First-principles data

the (40-41) twin boundary in WC-type MoP was studied in r2SCAN, where its minimum Mo–Mo separation equals 2.92 Å, its smallest distance between an molybdenum atom and any phosphorus atom equals 2.34 Å and its minimum P–P separation equals 2.14 Å.